{"compound": "monoclinic ZrO2", "space_group": "P21/c", "system": "F on O's site next to interstitial F, charge +1, spin 1/2, on the O site with 3 Zr at a mean 2.09 Å, about C1 symmetry, nucleus: Zr with 7 O at 2.06 to 2.32 Å and 1 F at 2.18 Å, 2.24 Å from the atom with the most spin", "method": "DD-PBE0 on HSE06 geometries", "remark": "the isotropic part is numerically unsure by about 3 MHz; the isotropic part lacks core polarization", "⁹¹Zr isotropic hyperfine coupling constant [MHz]": 2.67}